Simulation summary

With r2SCAN+rVV10, we obtain for an S vacancy near the interface of an amorphous SiO₂ layer on a MoS₂ monolayer (monolayer MoS₂ side of interface 1, 1.5 Å in, site with 3 Mo neighbours) (remark: one site in one model; shallow levels aren't counted; a broken-symmetry spin state) a stable charge with the Fermi level at the VBM of monolayer MoS2 of 0.00 e and a stable charge with the Fermi level at the CBM of monolayer MoS2 of -1 e.